formula	space group	theory	result
Ba2Pt4InGe3 (barium platinum indium germanide)	P-4m2	DFT-r2SCAN	ρ 10.7 g/cc
UMoO4 (uranium molybdenum oxide)	Cmmm	r2SCAN+U	hole mass parallel to the c-axis 1.0 m_0; hole effective mass along a 2.1 m_0; effective hole mass parallel to b 3.1 m_0
Sr2BiScO6	Fm-3m	DFT-r2SCAN	avg. Bader charge (Sr) 1.65 e; avg. Bader charge (Bi) 2.67 e; avg. Bader charge (Sc) 2.10 e; avg. Bader charge (O) -1.35 e
Ca2GeS3	Immm	DFT-r2SCAN	heat of formation -1.7 eV atom⁻¹
Sr2ZrGeS5	Cmc21	DFT-r2SCAN	hole mass parallel to the c-axis 0.55 m_0; hole effective mass along a 1.3 m_0; effective hole mass parallel to b 1.9 m_0
BaLaTi2O6 (barium lanthanum titanium oxide)	P4/mmm	r2SCAN+U	on-site magnetic moment m_Ti 0.35 μ_B
K2RhBr2Cl4	I4/mmm	r2SCAN+rVV10	zz component of the Br electric-field-gradient tensor in its principal axis system 38.7 ×10²¹ V/m²; quadrupole asymmetry parameter for bromine 0.00; magnitude of the Br quadrupole coupling constant 289 MHz; highest nuclear quadrupole resonance frequency of bromine 144 MHz; zz component of the Cl electric-field-gradient tensor in its principal axis system 19.7 ×10²¹ V/m²; quadrupole asymmetry parameter for chlorine 0.15
copper indium disulfide	P3m1	DFT-r2SCAN	zz component of the Cu electric-field-gradient tensor in its principal axis system 6.26 ×10²¹ V/m²; quadrupole asymmetry parameter for copper 0.00; magnitude of the Cu quadrupole coupling constant 33.3 MHz; highest nuclear quadrupole resonance frequency of copper 16.6 MHz; zz component of the In electric-field-gradient tensor in its principal axis system -12.0 ×10²¹ V/m²; quadrupole asymmetry parameter for indium 0.00
ScNiIrSi2 (scandium nickel iridium silicide)	I-4m2	DFT-r2SCAN	elastic constant C11 244 GPa; elastic constant C12 95.0 GPa; elastic constant C13 143 GPa; elastic constant C33 311 GPa; elastic constant C44 84.1 GPa; elastic constant C66 84.7 GPa
BaRhZnGa2	P4/mmm	DFT-r2SCAN	density of states at the Fermi energy 0.65 per eV per atom
BaSrMgSbAs	Cmc21	r2SCAN+rVV10	elastic constant C11 71.7 GPa; elastic constant C12 18.5 GPa; elastic constant C13 28.3 GPa; elastic constant C22 53.9 GPa; elastic constant C23 26.2 GPa; elastic constant C33 68.9 GPa
Mg2UMoO6 (magnesium uranium molybdenum oxide)	R3	r2SCAN+U	magnetization M 0.4 μB per atom
Ca2NiRhN2 (calcium nickel rhodium nitride)	Pmmm	DFT-r2SCAN	Ca 3d projected DOS at the Fermi level (states/eV per Ca atom) 0.17; Ni 3d projected DOS at the Fermi level (states/eV per Ni atom) 0.68; Rh 4d projected DOS at the Fermi level (states/eV per Rh atom) 0.67; N 2p projected DOS at the Fermi level (states/eV per N atom) 0.32
Ce3Si2S8Br	C2/c	DFT-r2SCAN	zz component of the Si electric-field-gradient tensor in its principal axis system -0.89 ×10²¹ V/m²; quadrupole asymmetry parameter for silicon 0.20; zz component of the Br electric-field-gradient tensor in its principal axis system -12.9 ×10²¹ V/m²; quadrupole asymmetry parameter for bromine 0.28; magnitude of the Br quadrupole coupling constant 96.6 MHz; highest nuclear quadrupole resonance frequency of bromine 48.9 MHz
Rh2Se (rhodium selenide)	Cmcm	r2SCAN+rVV10	shortest Rh–Se bond length 2.42 Å
CaMnSbO6	P-31c	r2SCAN+U	zz component of the O electric-field-gradient tensor in its principal axis system 5.71 ×10²¹ V/m²; quadrupole asymmetry parameter for oxygen 0.73; magnitude of the O quadrupole coupling constant 3.53 MHz; highest nuclear quadrupole resonance frequency of oxygen 0.977 MHz